Simulation summary

Task: estimate the DFT (PBEsol) result for the C adatom on the (110) surface of Mo (space group Im-3m) (unreconstructed vicinal (5 4 -1) surface, steps along [1-11], terrace width 11.5 Å, one C per 8.1 Å of step length, C at a mid-terrace site coordinated to 4 terrace Mo) (remark: converged only to about 0.04 eV).
Answer: WF shift vs. the pristine surface 0.03 eV

Q: What does harmonic transition-state theory on rev-vdW-DF2 give for CH₃C(CH)N(ads) → CH₃CCH(ads) + N(ads) on CoSi(100) with mixed Co/Si termination (remark: this method missed its lab check on barriers)?
A: The 200 °C forward rate constant, log10(k/s⁻¹) is -1.9, the 300 °C forward rate constant, log10(k/s⁻¹) is 0.8, the 400 °C forward rate constant, log10(k/s⁻¹) is 2.7 and the log10 of the reverse rate coefficient in s⁻¹ per surface site at 300 °C, for unit coverages of the reacting species is 6.6.

Q: What does DFT (PBEsol) give for ZnO (wurtzite), Na content 4.17% and Al content 4.17% of cation sites (zero stress, one Zn₄₄Na₂Al₂O₄₈ special quasirandom structure (SQS)) (remark: the same calculation in r2SCAN+rVV10 missed its lab check)?
A: The ε∞ (E ⊥ c) is 4.91 and the ε∞,∥ is 4.97.

Task: estimate the r2SCAN+rVV10 result for the reaction [C4H12NSi]H* + MoCl5 → [C4H12NSi]MoCl4* + HCl at a full inhibitor layer of bis(dimethylamino)dimethylsilane (bound by SiMe2(NMe2)2 + 2 H* → SiC4H13N* + C2H7N; 2.0 per nm²) on a-WO₃ surface (4.1 OH nm⁻²) representing the native oxide of tungsten (in-plane cell area 1.46 nm²) (remark: one patch of a glass that a learned potential made; other bonds change too; the reference layer relaxed to a lower form).
Answer: transition-state Bader charge of the reacting H atom 0.40 e, transition-state Bader charge of the reacting N atom -1.14 e, transition-state Bader charge of the reacting Mo atom 2.11 e and transition-state Bader charge of the reacting Cl atom -0.47 e

Q: What does RPBE give for a Si DB with three C nearest neighbours near the interface of SiO₂/4H-SiC, polar faces (0.8 Å into the 4H-SiC from interface 1, the Si face, (0001), of 4H-SiC against SiO2, total charge 0, reaction: Si-Cl + H2O → Si-OH + HCl) (remark: one path at one site in one model; an end point may not be fully relaxed; not checked against measurements)?
A: The forward reaction barrier is 1.57 eV.

Task: estimate the hybrid DFT (HSE06) result for interstitial ruthenium (Ruᵢ) in AlN (remark: a lower state may be missing; this method missed its lab check on levels).
Answer: E_ZPL (hole capture, initial charge +1) 3.44 eV, reorganization energy for hole capture by the q = +1 defect 1.43 eV, ⟨ħω⟩ (h⁺ capture, initial q = +1) 54 meV, classical hole capture barrier (q = +1) 0.71 eV, free-to-bound emission peak (radiative hole capture, initial q = +1) 2.01 eV and FWHM at 300 K of the luminescence from hole capture by a centre of charge +1 0.74 eV

Task: estimate the PBEsol on HSE06 geometries result for a vacancy–chlorine defect pair (VAl–ClO) in alpha-Al₂O₃ (charge -1, spin 1/2, about C1 symmetry, nucleus: Al with 6 O at 1.82 to 2.00 Å, 1.88 Å from the atom with the most spin).
Answer: ²⁷Al quadrupolar coupling constant -2.16 MHz and spin density integrated over the atom's Voronoi cell -0.002 electrons

Task: estimate the HISS result for a vacancy of O in HfO2 (space group Pca21) (on the O site with 4 Hf neighbours at a mean 2.18 Å, net spin 1 μB at charge -1 and 0 μB at charge -2) (remark: such values missed their lab check).
Answer: vertical optical transition energy for electron ionization at q = -2 1.54 eV and vertical optical emission energy, defect to valence band, charge -2 before capture 5.43 eV

Q: What does TASK give for O vacancy with 2 added Cl atoms near the amorphous Al₂O₃/amorphous InGaZnO₄ interface (0.2 Å from interface 1 on the amorphous InGaZnO₄ side) (remark: one site in one model; the glass itself may hold the carrier; the same calculation in HSE06 missed its lab check)?
A: The thermodynamic charge-state transition energy (+2/0) measured from the valence band top of amorphous InGaZnO₄ is 0.25 eV.

Q: What does r2SCAN+rVV10 give for a Co self-adatom on Co(0001) with 25 at.% Bi in the outermost layer (remark: not checked against measurements; the adatom is metastable, as it's lower once it enters or rearranges the surface; the added element's arrangement is assumed)?
A: The Ed (hopping, easiest direction) is 0.473 eV and the exchange diffusion barrier with a surface atom is 0.588 eV.

Task: estimate the TASK on r2SCAN geometries result for the (111) intrinsic stacking fault in BN (space group F-43m) (repeat distance 48 Å) (remark: not checked against measurements; a shift away from the gap comes only from the repetition).
Answer: calculated BGN 0.000 eV, valence band maximum relative to that of the perfect crystal 0.037 eV and conduction-band-edge shift with respect to the defect-free crystal, ΔE_CBM 0.037 eV

Task: estimate the scalar-relativistic r2SCAN result for the arsenic–molybdenum neutral-atom pair in isolation (lowest-energy state found, classical scattering from the repulsive branch, Mo incident on As at rest, as a function of laboratory energy) (remark: not checked against measurements).
Answer: stopping cross section due to elastic nuclear collisions at 228 eV 506 eV Å², stopping cross section due to elastic nuclear collisions at 684 eV 943 eV Å², stopping cross section due to elastic nuclear collisions at 2281 eV 1680 eV Å² and stopping cross section due to elastic nuclear collisions at 6842 eV 2710 eV Å²

Q: What does non-spin-polarized r2SCAN+rVV10//rev-vdW-DF2 in VASP give for CCHCHCHC(C)O(ads) → CCHCHCC(C)O(ads) + H(ads) on the Ir(211) surface (remark: the same calculation in rev-vdW-DF2 missed its lab check; these minima needn't be the lowest)?
A: The forward barrier height from the neighbouring reactant-side minimum to the transition state is 0.550 eV and the reverse barrier height measured from the first local minimum past the saddle point is 0.826 eV.

Q: What does r2SCAN-D4//PBE0-D3(BJ) give for the gas-phase reaction [La(NH2)3]2 → 2 La(NH2)3 (remark: not checked against measurements)?
A: The enthalpy of dissociation at 298 K is 216.7 kJ/mol.

Q: What does HSE06 ΔSCF on r2SCAN+rVV10 geometries give for a surface Si atom (bonded to 3 Si, and to Cl of the adsorbate; 0.3 Å below the adsorbate-free surface's top heavy atom; one of 4 alike) beside reacted SnCl4 (split into Cl2Sn (on Si) and 2 × Cl (on Si)) on clean Si(100)-p(2×2) with buckled dimers (θ = 0.85 nm⁻²) (remark: its lab check passed, but had no case like this; other products may be lower)?
A: The Si 2p3/2 BE (vs. E_vac of the adsorbate-free surface, one-point calibration to experiment) is 105.20 eV and the Si 2p3/2 chemical shift referenced to the substrate's own Si 2p3/2 line is 0.91 eV.

Q: What does HSE06 on r2SCAN+rVV10 geometries give for polar Pca2₁ ZrO₂ containing Ga on 12.5% of cation sites together with compensating O-site vacancies on 3.12% of O sites (0 GPa, one Zr₂₈Ga₄O₆₂ quasirandom supercell, spatially uniform +P to −P switching, cross-plane oxygen motion through Pbcm) (remark: the polar phase is strongly distorted; includes an atom's hop to another site)?
A: The calculated band gap (at the transition state) is 5.04 eV.

Q: What does DFT (PBEsol) give for wurtzite AlN with Sc on 27.1% of the cation sites ((0001) film at -1% biaxial strain, one quasi-random Al35Sc13N48 cell) (remark: not checked against measurements)?
A: The a-axis lattice parameter is 3.202 Å and the c is 5.054 Å.

Q: What does DFT (r2SCAN) give for a germanium–aluminum defect pair (GeSi–AlSi) in α-quartz SiO₂ (charge -1, C1 symmetry, atom: the defect's Al, with 4 O as neighbours)?
A: The ωE (stiffest axis, all other atoms clamped) is 589 cm⁻¹, the ν̃_E (intermediate-stiffness axis, all other atoms fixed) is 555 cm⁻¹ and the ν̃_E (softest axis, all other atoms fixed) is 535 cm⁻¹.

Q: What does harmonic transition-state theory on r2SCAN+rVV10//rev-vdW-DF2 give for the reaction Rh(C2H4)2(Cp)* → Rh(C2H4)(Cp)* + C2H4* on Al/Rh-terminated RhAl(110) (remark: the same calculation in rev-vdW-DF2 missed its lab check on barriers; only an estimate, as no saddle converged)?
A: The 200 °C forward rate constant, log10(k/s⁻¹) is -1.1, the 300 °C forward rate constant, log10(k/s⁻¹) is 1.7, the 400 °C forward rate constant, log10(k/s⁻¹) is 3.8, the log10 of the reverse rate coefficient in s⁻¹ per surface site at 300 °C, for unit coverages of the reacting species is -13.6 and the log10 of the reactive sticking probability at 300 °C is -7.6.

Q: What does RPBE//r2SCAN+rVV10 give for the reaction MoCl5 → MoCl4* + Cl* on amorphous RuO₂ film on Ru(0001) bearing 3.8 OH/nm² (model of the native oxide on Ru) (in-plane cell area 1.57 nm²) (remark: r2SCAN+rVV10 missed its lab check on barriers; a lower path may exist; its electronic state is in doubt; one patch of a glass that a learned potential made; other bonds change too)?
A: The transition-state level, with the zero of energy at the separated reactants is -0.30 eV.

Q: What does DFT (r2SCAN) give for a substitutional rhenium impurity at the silicon site (ReSi) in CoSi₂ (space group Fm-3m)?
A: The defect relaxation volume (192-site supercell) is 4.8 Å3, the distance from the point-defect atom to the closest cobalt atom is 2.30 Å and the Bader charge on the Re point-defect atom is 0.28 e.

Q: What does DLPNO-CCSD(T)/CBS//B3LYP-D4 plus ωB97M-V/SMD solvation give for the wet-chemical oxidation of the Si-H bond in a SiH(SiH₃)₂-H cluster representing silicon by aqueous HO₂⁻ (1 further explicit water, etchant at 1 mol/L, multistep oxidation) (remark: this method missed its lab check; with so few waters the separated reactants lie too high, so the etchant seems too reactive)?
A: The Gibbs free energy barrier at 25 °C (largest rise from the reactants or any preceding minimum) is 58.7 kJ/mol and the log10 of the per-bond transition state theory rate in s⁻¹ at 25 °C in 1 M etchant is 2.5.

Q: What does LAK + Landauer transport give for the bcc Mo(110) / one sheet of graphene / CsCl-type NiAl(110) junction (listed bottom to top, matched 19:26:12 in surface cells, largest strain 2.5%, twist angles 5° then 8° between close-packed rows of neighbouring layers, using the sheet's zigzag rows) (remark: the same calculation in r2SCAN missed its lab check on sharp joins of pure metals; an idealized interface)?
A: The RA is 13.4 fΩ m², the electron reflection coefficient R (mean), bottom Mo side incidence is 93.6 %, the mean R for electrons entering the interface from the upper NiAl is 93.2 % and the areal Landauer conductance is 0.06986 ×10¹⁵ S/m².

Task: estimate the r2SCAN+rVV10 on r2SCAN geometries result for amorphous SiO₂ with one added Li atom (+1 charge state, Fermi level at the middle of the gap, averaged over supercells using the most stable site in each) (remark: not checked against measurements; a learned potential made the glass).
Answer: insertion energy relative to bulk Li -1.85 eV and insertion energy relative to an isolated Li atom -3.47 eV

Q: What does r2SCAN+rVV10 give for the reaction Br* + H* → HBr(g) (recombinative desorption) at two neighbouring rebonded atoms at a step's foot (Ge-Br and Ge-H) on otherwise clean Si(001)-2×1 with rebonded SB steps (4.73 nm² cell) (remark: not checked against measurements; a structure isn't fully relaxed; the steps were kept buckled, though a level form with spins is lower in some methods)?
A: The ΔE_rxn (separated products) is 2.31 eV.

Q: What does DFT (r2SCAN) give for a substitutional zirconium impurity at the calcium site (ZrCa) in CaF₂ (space group Fm-3m)?
A: The Bader charge on Zr for defect charge state q = +2 is 2.93 e, the Bader charge on Zr for defect charge state q = +1 is 2.36 e and the Bader charge on Zr for defect charge state q = 0 is 1.74 e.

Task: estimate the DFT (r2SCAN) result for wurtzite AlN in which Ca replaces 12.5% of the cations and 4.17% of the N sites are left vacant for charge compensation (zero stress, one Al₄₂Ca₆N₄₆ special quasirandom structure (SQS)).
Answer: longitudinal wave velocity along the c axis at constant electric displacement 9.84 km s⁻¹

Q: What does optB88-vdW//r2SCAN+rVV10 give for the reaction SiH2I2 → SiHI2* + H* at a full inhibitor layer of butanethiol (bound by BuSH → C4H9S* + ½ H2; 6.1 per nm²) on clean (111) facet of Cu (in-plane cell area 1.48 nm²) (remark: not checked against measurements; a higher saddle may lie on the way; an unconfirmed saddle; other bonds change too; the inhibitors move aside, over an unknown barrier)?
A: The transition-state level, with the zero of energy at the separated reactants is 2.33 eV, the activation energy from the adsorbed state is 2.76 eV and the ΔETS, inhibited minus uninhibited surface, each at its best site is 2.97 eV.

Task: estimate the RPBE result for the Ti adatom on Si/Ti-terminated FeB-type TiSi(101) (ideal cut, lowest-energy termination) (remark: the same calculation in r2SCAN missed its lab check on pure metals' adatoms; a lower path may exist; uses lower magnetic states in which it wasn't relaxed).
Answer: Em (∥ [010]) 1.20 eV, total activation energy of diffusion (E_form + E_mig) in the [010] direction, stoichiometric crystal at 300 °C 1.81 eV, diffusion barrier Em perpendicular to [010] 3.20 eV and diffusion activation energy Q = E_f + Em across [010], stoichiometric crystal at 300 °C 3.81 eV

Q: What does CCSD(T)//ωB97X-D3(BJ) give for gaseous SiCl2BrI (name: bromodichloroiodosilane) (remark: not checked against measurements)?
A: The adiabatic EA is 1.26 eV and the E(neutral) − E(anion) at the anion's equilibrium geometry is 2.68 eV.

Task: estimate the ωB97M-V//ωB97X-D3(BJ) result for gaseous Rh(NH2)(OAc)2⁻ (rearranged, anion of: bis(acetato)(amido)rhodium).
Answer: ground-state 2S + 1 value 2

Q: What does r2SCAN+rVV10 give for an O-site vacancy defect within a 180° ferroelectric domain wall lying in the (100) plane of tetragonal BaTiO₃ (a and b constrained to SrTiO₃ substrate values, total defect charge q = +2, defect at x, y, z = (0.5, 0, 0.5) in the non-polar parent phase cell, one per 65 Å² of wall area) (remark: not checked against measurements; uncorrected for its images' field, which can attract the wall)?
A: The defect binding energy at the domain wall, where positive values favour binding is 0.002 eV and the absolute energy difference between the two domains is 0.000 eV.